Compound & Space group & System & Functional & DOS within ~0.4 eV of EF [states/eV per atom] \\
\hline
tetragonal NbRu3 & P4/mmm & -1.6% biaxial strain in the (001) plane & GGA-PBEsol & 1.064 \\